Calculated properties

compound & space group & functional & result \\
\hline
Ba$_{4}$Ag$_{3}$ & No. 166 & DFT (r2SCAN) & number of electrons in occupied 5p states per Ba atom 6.0; band center ε_5p − E$_{F}$ of occupied Ba states -14.57 eV; number of electrons in occupied 4d states per Ag atom 9.9; band center ε_4d − E$_{F}$ of occupied Ag states -4.93 eV \\
Ba$_{2}$SrTi$_{3}$O$_{9}$ & No. 35 & DFT (r2SCAN) & number of electrons in occupied 5p states per Ba atom 5.9; barium 5p band centre (filled states only, valence band top at zero) -10.19 eV; number of electrons in occupied 3d states per Ti atom 2.0; titanium 3d band centre (filled states only, valence band top at zero) -3.15 eV; number of electrons in occupied 2p states per O atom 5.1; oxygen 2p band centre (filled states only, valence band top at zero) -2.20 eV \\